DFT results

We ran hybrid DFT (HSE06) on Cr substituting for Al in ZnAl2O4 spinel (space group Fd-3m) (1 in 8) and found that its calculated max. energy gap near EF is 5.258 eV, its calculated highest occupied to lowest unoccupied eigenvalue gap is 5.258 eV, its total spin magnetic moment of the cell is 3 Bohr magnetons and its maximum atom-resolved spin moment is 2.610 Bohr magnetons.

When orthorhombic In4GaP4As (space group Imm2) is calculated with r2SCAN+D3(BJ), the average volume per atom is 24.8 Å³/atom.

We ran DFT (r2SCAN) on neutral interstitial In in monoclinic In5GaAl2As8 (space group Pm) (32 atoms per supercell, pure elements as reference) (remark: doubtful) and found that its formation enthalpy is 2.51 eV.

When orthorhombic BaTeS3(001) (space group Pnma) (22.0-Å-thick slab) is calculated with WC (remark: doubtful: it includes the strain energy of another functional's geometry), the specific surface energy is 0.33 J m⁻².

When the (010) surface of SrSn5Te6 (space group C2/m) (20.2 Å film) is calculated with SG4 (remark: doubtful: it includes the strain energy of another functional's geometry), the specific surface energy is 0.40 J m⁻².

We ran hybrid DFT (HSE06) on cubic MoCr(110) (space group Pm-3m) (6.3-Å-thick slab) and found that its N(E) within ~0.2 eV of EF is 0.784 states/eV per atom.

We ran hybrid DFT (HSE06) on rhombohedral MgY4Zn2Al(10-10) (space group R-3m) (7.3-Å-thick slab) and found that its N(E) within ~0.2 eV of EF is 0.786 states/eV per atom.

When triclinic B4Te3SeS4 (space group P1) is calculated with DFT (r2SCAN), the mh* (harmonic average over directions) is 0.556 mₑ.